{"formula": "MoOI2(ads) → MoI2(ads) + O(ads) on the Mo(111) surface", "xc": "rev-vdW-DF2", "transition-state Mo–O bond length for the bond being broken [Å]": 2.99, "abs(ν_imag) at the TS, rigid slab [cm-1]": 128, "net QTAIM charge on the adsorbate in the transition state [e]": -1.77, "change in forward activation energy on including zero-point energy [eV]": -0.02}